Calculated properties

Task: estimate the r2SCAN with HSE06 band edges result for V_Bi in ullmannite-type BiIrSe (in the growth that favours it most).
Answer: charge-state +3 formation energy (EF at the VB maximum) 3.24 eV, charge-state +2 formation energy (EF at the VB maximum) 3.08 eV, charge-state +1 formation energy (EF at the VB maximum) 3.02 eV, charge-state 0 formation energy (EF at the VB maximum) 3.61 eV and charge-state -1 formation energy (EF at the VB maximum) 4.56 eV